Simulation summary

| Compound | Symmetry | System | Functional | Remark | Result |
|---|---|---|---|---|---|
| Y2ZnO4 | #12 | point defect V_{Zn} | r²SCAN with HSE06 band edges | - | emission FWHM at 300 K for electron capture in charge state -1 0.65 eV |
| ScNbO4 | Pnc2 | F on O's site, site 4c at 0.19 0.21 0.29 | r²SCAN with HSE06 band edges | further charges may be stable | PL band width W(300 K) for hole capture by the 0 state 0.66 eV |
| KNaSmTaO5 | #129 | point defect Er_{Na} | r²SCAN with HSE06 band edges | further charges may be stable | PL band width W(300 K) for hole capture by the +1 state 0.67 eV |
| MgHf2O5 | #63 | point defect Cl_{O}, site 4c at 0 0.77 0.25 | r²SCAN with HSE06 band edges | further charges may be stable | PL band width W(300 K) for hole capture by the 0 state 0.73 eV |
| hexagonal dysprosium oxide | - | point defect Ca_{Dy} | r²SCAN with HSE06 band edges | - | emission FWHM at 300 K for electron capture in charge state 0 0.61 eV |
| monoclinic barium magnesium disilicate | - | point defect N_{O}, site 4e at 0 0.33 0.25 | r²SCAN with HSE06 band edges | - | emission FWHM at 300 K for electron capture in charge state 0 0.78 eV |
| trilithium heptaphosphide (Li3P7) | #19 | point defect As_{P}, site 4a at 0.03 0.93 0.23 | r²SCAN with HSE06 band edges | further charges may be stable | PL band width W(300 K) for hole capture by the -2 state 0.39 eV |
| alpha-cristobalite germanium dioxide | - | point defect Al_{Ge} | r²SCAN with HSE06 band edges | further charges may be stable | emission FWHM at 300 K for electron capture in charge state 0 0.72 eV |